Formula & Symmetry & System & Method & Remark & E$_{form}$ [eV] \\
\hline
La2RuFeSi2 & P-4m2 & neutral Fe-on-La antisite, 24-atom cell, from the pure elements & GGA-PBE & - & 2.50 \\
VWSi$_2$C$_4$ & #156 & point defect Va$_{\mathrm{C}}$[0] (next to 3 Si and 1 V), 32-atom cell, from the pure elements & WC & doubtful: it includes the strain energy of another functional's geometry & 1.87 \\
NbSbO5 & Cc & neutral O vacancy (next to 2 Sb), 28-atom cell, from the pure elements & rSCAN & doubtful: it includes the strain energy of another functional's geometry & 2.68 \\
MnS & I-4m2 & neutral N interstitial, 32-atom cell, Mn-rich & revPBE & doubtful: it includes the strain energy of another functional's geometry & 1.19 \\
LaB$_6$ (lanthanum hexaboride) & #221 & point defect v$_{\mathrm{B}}$[0], 28-atom cell, La-rich & RPBE & doubtful: it includes the strain energy of another functional's geometry & 2.72 \\
Bi$_2$InSbTe$_6$ & - & point defect v$_{\mathrm{Te}}$[0] (next to 3 Bi, 1 In and 2 Sb) in a sheet, 20-atom cell, from the pure elements & PW91 & doubtful: it includes the strain energy of another functional's geometry & 1.40 \\
wurtzite cadmium selenide & - & point defect H$_{\mathrm{i}}$[0], 36-atom cell, Se-rich & GGA-PBEsol & - & 1.63 \\
GaAl$_2$Sb$_3$ & #156 & point defect Sb$_{\mathrm{Ga}}$[0], 24-atom cell, from the pure elements & LDA & doubtful: it includes the strain energy of another functional's geometry & 1.45 \\